Computed values

ThPb (P6_3/mmc) by r²SCAN => enthalpy of formation -0.29 eV/atom
Li3ZnAlS4 (C222_1) by r²SCANh => enthalpy of formation -1.39 eV/atom
MoMn3B4 (Pm) by r²SCAN => enthalpy of formation -0.46 eV/atom
LaAgTiO4 (P4/nmm) by r²SCAN => enthalpy of formation -2.82 eV/atom